{"formula": "ScW", "sg": "P4/nmm", "case": "(101) surface, 11.8 Å film", "xc": "HISS", "density of electronic states g(E) within roughly 0.2 eV on either side of the Fermi level [states/eV per atom]": 0.787}
{"formula": "WTi2Si2", "case": "film, in (101) orientation,, roughly 11 angstroms thick, using the ordered phase's crystallographic axes", "xc": "SOGGA", "density of electronic states g(E) within roughly 0.2 eV on either side of the Fermi level [states/eV per atom]": 0.558}
{"formula": "Ag2RhSr4", "case": "film, in (110) orientation,, ≈13-Å-thick layer with the outermost Sr substituted by Ca, indices in the ordered crystal's lattice basis", "xc": "LDA", "density of electronic states g(E) within roughly 0.2 eV on either side of the Fermi level [states/eV per atom]": 0.660}
{"formula": "ScLa4Mg3 (110)", "sg": "P4/mmm", "case": "film thickness 13.7 Å", "xc": "HSE12s", "density of electronic states g(E) within roughly 0.2 eV on either side of the Fermi level [states/eV per atom]": 1.056}
{"formula": "SnInZn2Ba", "case": "film, in (100) orientation,, ≈9-Å-thick layer with the outermost In substituted by Ag, indices in the ordered crystal's lattice basis", "xc": "PBEsol", "density of electronic states g(E) within roughly 0.2 eV on either side of the Fermi level [states/eV per atom]": 0.433}
{"formula": "Zn3FeSc4 (110)", "sg": "P4/mmm", "case": "film thickness 9.1 Å", "xc": "PBEsol", "density of electronic states g(E) within roughly 0.2 eV on either side of the Fermi level [states/eV per atom]": 1.035, "spin polarization ratio near the Fermi energy [%]": -19.35, "largest atomic spin magnetic moment [Bohr magnetons]": 1.310}
{"formula": "Ru2Cr (100)", "sg": "Pnma", "case": "film thickness 10.3 Å", "xc": "PBEsol", "density of electronic states g(E) within roughly 0.2 eV on either side of the Fermi level [states/eV per atom]": 1.064}
{"formula": "Cu3Au", "sg": "I4/mmm", "xc": "OFR2", "density of electronic states g(E) within roughly 0.2 eV on either side of the Fermi level [states/eV per atom]": 0.290, "average electron speed at the Fermi level [10⁵ m/s]": 10.28}
{"formula": "PtPu (001)", "sg": "Cmcm", "case": "film thickness 17.0 Å", "xc": "PBEsol", "density of electronic states g(E) within roughly 0.2 eV on either side of the Fermi level [states/eV per atom]": 3.993, "spin polarization ratio near the Fermi energy [%]": 88.32, "largest atomic spin magnetic moment [Bohr magnetons]": 5.025}
{"formula": "PdZn5", "sg": "P-62m", "case": "(10-10) surface, 4.1 Å film", "xc": "HSE06", "remark": "doubtful", "density of electronic states g(E) within roughly 0.2 eV on either side of the Fermi level [states/eV per atom]": 0.486}
{"formula": "Pd2PtSn2", "sg": "Cmc21", "xc": "LDA", "density of electronic states g(E) within roughly 0.2 eV on either side of the Fermi level [states/eV per atom]": 0.348}
{"formula": "chromium diphosphide (CrP2)", "sg": "C2/m", "xc": "r2SCAN", "density of electronic states g(E) within roughly 0.2 eV on either side of the Fermi level [states/eV per atom]": 0.209}
{"formula": "SnY2C (11-20)", "sg": "P63/mmc", "case": "film thickness 7.2 Å", "xc": "PBEsol", "remark": "doubtful", "density of electronic states g(E) within roughly 0.2 eV on either side of the Fermi level [states/eV per atom]": 0.517}
{"formula": "RhGeO4 (100)", "sg": "Cmmm", "case": "film thickness 12.6 Å", "xc": "WC", "density of electronic states g(E) within roughly 0.2 eV on either side of the Fermi level [states/eV per atom]": 0.532}
{"formula": "Ga2Zr2Hf (100)", "sg": "P4/mbm", "case": "film thickness 10.8 Å", "xc": "r2SCAN+SOC", "density of electronic states g(E) within roughly 0.2 eV on either side of the Fermi level [states/eV per atom]": 1.157}
{"formula": "AlSr", "sg": "P63/mmc", "xc": "MS-PBEl", "density of electronic states g(E) within roughly 0.2 eV on either side of the Fermi level [states/eV per atom]": 0.538}
{"formula": "ZnPdNbTi (110)", "sg": "P4mm", "case": "film thickness 5.9 Å", "xc": "HISS+SOC", "density of electronic states g(E) within roughly 0.2 eV on either side of the Fermi level [states/eV per atom]": 0.554}
{"formula": "CuPd2", "sg": "I4/mmm", "xc": "HISS", "density of electronic states g(E) within roughly 0.2 eV on either side of the Fermi level [states/eV per atom]": 0.361, "average electron speed at the Fermi level [10⁵ m/s]": 8.270}
{"formula": "Ni3Fe2Mn (110)", "sg": "Amm2", "case": "film thickness 3.7 Å", "xc": "PBEsol", "density of electronic states g(E) within roughly 0.2 eV on either side of the Fermi level [states/eV per atom]": 1.101, "spin polarization ratio near the Fermi energy [%]": -66.21, "largest atomic spin magnetic moment [Bohr magnetons]": 3.670}
{"formula": "Ni8Fe3 (001)", "sg": "C2/m", "case": "film thickness 8.6 Å", "xc": "PBEsol", "density of electronic states g(E) within roughly 0.2 eV on either side of the Fermi level [states/eV per atom]": 0.968, "spin polarization ratio near the Fermi energy [%]": -65.86, "largest atomic spin magnetic moment [Bohr magnetons]": 2.938}
{"formula": "Sr3Al2SnGe", "sg": "Imm2", "case": "(100) surface, 6.5 Å film", "xc": "v2-sregTM", "density of electronic states g(E) within roughly 0.2 eV on either side of the Fermi level [states/eV per atom]": 0.638}
{"formula": "NiSrAs2", "sg": "Cmcm", "xc": "vdW-DF", "remark": "doubtful", "density of electronic states g(E) within roughly 0.2 eV on either side of the Fermi level [states/eV per atom]": 0.331}
{"formula": "Cu2MoCl6", "sg": "R3", "xc": "vdW-DF2", "density of electronic states g(E) within roughly 0.2 eV on either side of the Fermi level [states/eV per atom]": 0.522, "spin polarization ratio near the Fermi energy [%]": 100, "largest atomic spin magnetic moment [Bohr magnetons]": 1.711}
{"formula": "Zn2Ba (110)", "sg": "Imma", "case": "film thickness 4.2 Å", "xc": "PBEsol", "density of electronic states g(E) within roughly 0.2 eV on either side of the Fermi level [states/eV per atom]": 0.613}